First-principles data

SrCaSi (Pnma), temperature: 900, doping: 20
functional: scattering in proportion to the density of states in r²SCAN with spin-orbit coupling
Seebeck coefficient at 900 K and an electron concentration of 10²⁰ cm⁻³ with a scattering rate proportional to the density of states: -82 μV/K
Seebeck coefficient at 900 K and a hole concentration of 10²⁰ cm⁻³ (scattering rate proportional to the DOS): 265 μV/K